We ran HSEsol on Ga substituting for Al in Sr3Al2As4 [C2/c] (1 in 8) and found that its computed maximum gap around the Fermi energy is 1.716 eV and its computed E_LUMO − E_HOMO is 1.716 eV.